When an orthorhombic GaTaO4(010) slab [#33] (9.3 Å film) is calculated with TM, the CBM depth below vacuum is 4.56 eV.

We ran WC on an orthorhombic ZrMoGe(010) slab [#62] (7.1 Å film) (remark: doubtful: it includes the strain energy of another functional's geometry) and found that its E_surf is 2.42 J m-2.

When Si3CO8 [C2] is calculated with SevenNet-0 (machine-learned potential), the polycrystalline transverse sound velocity is 3.381 km s⁻¹ and the Θ_D (elastic) is 461.4 K.

We ran DFT (r2SCAN) on the V_N⁰ defect (next to 4 In) in orthorhombic In3AlN2P2 [#38] (32-atom cell, from the pure elements) and found that its formation energy is 0.94 eV.

We ran PET-OMAD-S (machine-learned potential) on trigonal Pt3SeTe5 [#157] and found that its single-crystal elastic constant C44 is 13.29 GPa, its Poisson's ratio ν_H in the Hill approximation is 0.357, its polycrystalline P-wave velocity is 2.866 km s⁻¹, its polycrystalline transverse sound velocity is 1.351 km s⁻¹ and its Θ_D (elastic) is 157.4 K.

We ran CHGNet 0.3.0 (machine-learned potential) on triclinic Ga5SiP2As3Sb [#1] (close pair) and found that its pair binding energy (negative = bound) is -0.001 eV.

When N substituting for Se (site 2 of 4) in BiSb3Se4Te2 [Cm] (1 in 12) is calculated with HSE06+D3(BJ), the calculated largest spacing between adjacent energy levels near the Fermi level is 0.804 eV and the calculated ε(lowest unoccupied) − ε(highest occupied) is 0.000 eV.

We ran r2SCAN+rVV10 on orthorhombic Sr2MnPt3Si4 [#21] and found that its N(E) within ~0.4 eV of E_F is 0.425 states/eV per atom, its spin polarization near E_F is 1.03 % and its max. atomic spin moment m_s is 3.644 Bohr magnetons.

When the Mg_Li defect in rhombohedral LiSr3TaO6 [#167] (1 in 4) is calculated with hybrid DFT (HSE06) (remark: doubtful), the cell spin magnetic moment is 0.250 Bohr magnetons and the max. atomic spin moment m_s is 0.028 Bohr magnetons.

When triclinic Re2SSeTe2 [#2] is calculated with HSE06+D3(BJ), the calculated energy gap is 1.12 eV.

When the Bi_Sb defect in cubic PtSbSe [#198] (1 in 16) is calculated with r2SCAN+SOC, the N(E) within ~0.4 eV of E_F is 0.407 states/eV per atom.

When the (010) surface of Ta2VO6 [C2/m] (5.6 Å film) is calculated with r2SCAN+rVV10, the E_surf is 1.41 J m-2.

We ran LDA+U on the Al_Si defect in orthorhombic CuSiO3 [#51] (25% Al) (remark: not the ground state) and found that its cell spin magnetic moment is 3 Bohr magnetons and its max. atomic spin moment m_s is 0.580 Bohr magnetons.

We ran hybrid DFT (HSE06) on the V_Ir⁰ defect in tetragonal YIrAsO [#129] (32-atom cell, from the pure elements) (remark: doubtful: it includes the strain energy of another functional's geometry) and found that its formation energy is 0.57 eV.

When the V_Fe⁰ defect in rhombohedral Fe3Ni [#166] (32-atom cell) is calculated with DFT (r2SCAN), the N(E) within ~0.4 eV of E_F is 0.651 states/eV per atom, the spin polarization near E_F is -58.86 %, the cell spin magnetic moment is 70.49 Bohr magnetons and the max. atomic spin moment m_s is 3.012 Bohr magnetons.

When a neutral Cu vacancy (next to 3 Ag and 9 Cu) in Ag2Cu7 [C2/m] (27-atom cell, Ag-rich) is calculated with hybrid DFT (HSE06) (remark: doubtful: it includes the strain energy of another functional's geometry), the formation energy is 0.97 eV.

We ran DFT (r2SCAN) on Pb substituting for Ga in GaAl3P2Sb2 [Amm2] (1 in 4) and found that its energy of substitution is 1.42 eV.

We ran DFT (PBEsol) on the Ge_Sn defect in cubic Ti3Sn [#221] (1 in 8) and found that its energy of substitution is -0.51 eV.

When a neutral Cu-on-Sn antisite in a sheet of Cu2SnBr6 (36-atom cell, from the pure elements) is calculated with r2SCAN+D3(BJ) (remark: doubtful: it includes the strain energy of another functional's geometry), the formation energy is 2.57 eV.

When the (110) surface of Pd3Se [Cmcm] (13.6 Å film) is calculated with hybrid DFT (HSE06), the work function Φ is 5.05 eV.

When the (110) surface of ScV4Ru5 [P4/mmm] (6.4 Å film) is calculated with DFT (r2SCAN), the average nearest-neighbor distance is 2.506 Å, the geometric slab thickness excluding atomic radii is 4.983 Å and the separation of the closest pair of atoms is 2.389 Å.

We ran r2SCAN+SOC on the V_Pt⁰ defect (site 2 of 3) in orthorhombic Y2RhPt5 [#55] (32-atom cell, from the pure elements) (remark: doubtful: it includes the strain energy of another functional's geometry) and found that its formation energy is 1.74 eV.

We ran PET-OMat-S (machine-learned potential) on a neutral Zn vacancy in SrMg8Zn4 [C2/m] (26-atom cell, from the pure elements) and found that its formation energy is 0.89 eV.

When the (010) surface of RbCO2 [Pbam] (5.6 Å film) is calculated with TASK, the work function Φ is 3.16 eV.